Computed values

Within MACE-MPA-0+D3(BJ) (machine-learned potential), Na3LiNb4O12 (C2) is found to have a GH of 24.33 GPa, a VRH Young's modulus of 65.41 GPa, a maximum zone-centre phonon frequency ω_max of the modelled cell of 773.6 1/cm, a νH of 0.344, a speed of sound (longitudinal, polycrystalline) of 5.134 km/s and an isotropic aggregate VS of 2.501 km/s.